Calculated properties

empressite (AgTe); r2SCANh; computed least direct gap 0.95 eV [experiment: band gap 0.73 eV (orthorhombic)]
KCu4AsS4 (P21); rVV10; computed least direct gap 1.19 eV